According to PBE, trigonal GaN3Sc2 [P-3m1, #164] (-2.25% (0001) biaxial strain, out-of-plane dimension fixed) has a lowest zone-center optical phonon frequency (negative if imaginary) of 123.9 cm-1. According to r2SCAN, stannite CdCu2SiTe4 [I-42m, #121] has a cell volume per atom of 28 Å^3/atom. At the vdW-DF-C09 level, hexagonal BN2Sb [P-6m2, #187] shows a DOS within ~0.2 eV of E_F of 0.412 states/eV per atom. According to PBE, BaPbZr2O6 [Pmm2] (+2.25% shear strain between [001] and [100]) has an average nearest-neighbour interatomic distance of 2.185 Å, a d_min(Pb–first shell) of 2.459 Å and a distance from lead to the furthest atom in its first coordination sphere of 2.653 Å.